DFT results

With DFT (r2SCAN), we obtain for Ga2ZnRhBa [P4/mmm] a Fermi-level DOS projected onto Ba 5d orbitals (per eV per Ba atom) of 1.40, a Fermi-level DOS projected onto Rh 4d orbitals (per eV per Rh atom) of 0.67, a Fermi-level DOS projected onto Zn 3d orbitals (per eV per Zn atom) of 0.011, a Fermi-level DOS projected onto Ga 4s orbitals (per eV per Ga atom) of 0.027 and a Fermi-level DOS projected onto Ga 4p orbitals (per eV per Ga atom) of 0.45.

With r2SCAN+rVV10, we obtain for C12H15ClFN [P2_1] an E_f of -0.14 eV/atom.

Calculations on V3SBr7 [Cm] with r2SCAN+U+rVV10 yield a net magnetic moment μ of 0.55 μ_B/atom.

With DFT (r2SCAN), we obtain for Co3Mn2Ge [P-3m1] a germanium electric field gradient (Vzz) of 0.12 ×10²¹ V/m², a Ge quadrupolar asymmetry parameter ηQ of 0.00, an unsigned quadrupole coupling constant (QCC) of Ge of 0.580 MHz and a highest Ge NQR frequency of 0.097 MHz.

With DFT (r2SCAN), we obtain for La2Au4Ge3Bi [P-4m2] a Fermi-level DOS projected onto La 5d orbitals (per eV per La atom) of 0.48, a Fermi-level DOS projected onto La 4f orbitals (per eV per La atom) of 0.10, a Fermi-level DOS projected onto Au 5d orbitals (per eV per Au atom) of 0.091, a Fermi-level DOS projected onto Ge 4s orbitals (per eV per Ge atom) of 0.040, a Fermi-level DOS projected onto Ge 4p orbitals (per eV per Ge atom) of 0.37 and a Fermi-level DOS projected onto Bi 6s orbitals (per eV per Bi atom) of 0.044.

With r2SCAN+rVV10, we obtain for Au2Ba3P4 [C2/m] a computed VBM–CBM gap of 0.00 eV.

With DFT (r2SCAN), we obtain for PtLiTeO6 [P-31c] an average platinum spin moment with its induced spin polarisation included of 0.99 μB.

Calculations on BiPbAgBr6 [P-31c] with r2SCAN+rVV10 yield a ΔE_hull of 25 meV atom⁻¹, a cohesive energy Ec of 2.75 eV/atom, a mass density of 5.64 g/cm³ and a formation energy with SOC of -0.712 eV/atom.